crystal; symmetry; system; functional; remark; phonon-limited resistivity at 300 K [μΩ cm]; lab value
tetragonal ScRuCoP₂; No. 119; -; DFT (r2SCAN); -; 21; -
LiAg2Ge; Fm-3m; -; DFT (r2SCAN); -; 13; -
trigonal Nb₂W₂MoC₅; No. 156; -; DFT (r2SCAN); -; 36; -
orthorhombic AlNiCu₂; No. 25; -; DFT (r2SCAN); -; 6; -
cubic Lu₃SnC; No. 221; -; DFT (PBEsol); -; 26; -
rhombohedral niobium gallium carbide; No. 166; -; DFT (r2SCAN); -; 33; -
orthorhombic W₅Al; No. 65; -; DFT (r2SCAN); -; 81; -
hexagonal Y₃Ni₂CuAl₃; No. 189; -; DFT (PBEsol); -; 32; -
cubic CdLaYAl; No. 216; -; DFT (PBEsol); -; 68; -
tetragonal HfNbCu; No. 129; -; DFT (r2SCAN); -; 26; -
ScMgPd6; P4/mmm; -; DFT (r2SCAN); -; 15; -
trigonal Lu₃Zr₂N₄; No. 164; -; DFT (r2SCAN); -; 60; -
C15 TaV₂; No. 227; -; DFT (r2SCAN); doubtful; 111; -
tetragonal IrPdNi₂Ge₂; No. 99; -; DFT (PBEsol); -; 37; -
tetragonal Mg₅Y₃; No. 139; -; DFT (r2SCAN); -; 40; -
ZrTi2W; P4/mmm; -; DFT (PBEsol); doubtful; 67; -
rhombohedral TiW₂Nb₃C₃; No. 146; -; DFT (PBEsol); -; 24; -
tetragonal BaPt₃P; No. 99; fixed SrPt₃P cell; DFT (PBEsol); -; 38; -
tetragonal YHfGe; No. 129; -; DFT (r2SCAN); -; 53; -
rhombohedral Hf₂TiC₂; No. 166; -; DFT (PBEsol); -; 18; -
tetragonal CaNi₄AsP₂; No. 123; -; DFT (PBEsol); -; 20; -
TaZnAl2; P4/mmm; -; DFT (PBEsol); -; 13; -
Sc2Zn; I4/mmm; -; DFT (r2SCAN); -; 68; -
AlB2-type zirconium diboride; -; shear strain of +4.5% between the [0001] and [11̄00] directions; DFT (PBEsol); -; 5; unstrained ZrB2 (AlB2 type, P6/mmm): resistivity = 9.2 μΩ cm (293 K)
Ti3TaZn2; P-3m1; on the lattice of Ti3TaSn2; DFT (PBEsol); doubtful; 168; -
orthorhombic Zr₂Al₃; No. 43; -; DFT (PBEsol); -; 38; -
hexagonal molybdenum mononitride; No. 194; under uniaxial strain of +1.5% in the [0001] direction, other dimensions fixed; DFT (PBEsol); -; 17; -
rhombohedral Cu₃Al; No. 166; -; DFT (r2SCAN); -; 5; -
Ta3Al5; Cmmm; -; DFT (PBEsol); -; 22; -
tetragonal NbPt₃; No. 139; -; DFT (r2SCAN); -; 16; -
beta-niobium monohydride; -; -; DFT (r2SCAN); -; 9; -
trigonal Zr₂Nb₂VN₅; No. 156; fixed Ta₂Nb₂VN₅ cell; DFT (r2SCAN); -; 34; -